First-principles data

HSE gives CaSm2Mo4O16 (space group C2/c) (remark: 4f moments left out) a magnetic moment per atom of 0.0 μ_B/atom.

r²SCAN+rVV10 predicts that K2PbCl4 (space group Pbam, No. 55) has a magnetic moment per atom of 0.0 μ_B/atom.

r²SCAN gives Y2MnSi2 (space group C2/m) a magnetic moment per atom of 0.0 μ_B/atom.

GGA-PBEsol gives TiTa8W2 (space group C2/m) a magnetic moment per atom of 0.0 μ_B/atom.

r²SCAN+U gives Bi7Cu16HfO32 (space group C2, No. 5) (remark: the magnetic order is undecided) a magnetic moment per atom of 0.1 μ_B/atom.

r²SCAN+rVV10 gives NaEu2Zn (space group P4/mmm) a magnetic moment per atom of 0.0 μ_B/atom.

r²SCAN+rVV10 predicts that C6I6 (space group P21/c) has a magnetic moment per atom of 0.0 μ_B/atom.

r²SCAN gives CaCu (space group Cmcm, No. 63) a magnetic moment per atom of 0.0 μ_B/atom.

HSE predicts that Li2Ti4O9 (space group P-3c1) has a magnetic moment per atom of 0.0 μ_B/atom.

HSEsol predicts that CsNdO2 (space group P63/mmc) (remark: 4f moments left out) has a magnetic moment per atom of 0.0 μ_B/atom.

HSE predicts that dolomite-type SrSn(BO3)2 has a magnetic moment per atom of 0.0 μ_B/atom.

r²SCAN+rVV10 predicts that Cs2Cu2TiTe4 (space group C222, No. 21) has a magnetic moment per atom of 0.0 μ_B/atom.